Formula, Symmetry, Case, Theory, Remark, Result
LaMg₅Ba₄, "P4/mmm, tetragonal", "(110) face, 5.9-Å-thick slab", r2SCAN+SOC, doubtful: it includes the strain energy of another functional's geometry, surface energy 0.47 J/m²
Mo₂V₃NbSi₄, "Amm2, orthorhombic", -, PET-MAD-S 1.6 (machine-learned potential), -, formation energy -0.49 eV per atom
CrInO₃, "R-3, rhombohedral", "(10-11) face, 8.6-Å-thick slab", DFT-PBEsol, doubtful: the gap is so narrow that the bands may be crossed or inverted, calculated band gap 0.04 eV
FGT, "P6₃/mmc, hexagonal", "2D form, 2-layer", HSE06+D3(BJ), "doubtful: the cells may be in different spin or electronic states, so their differences needn't come from the stated change", work function 4.65 eV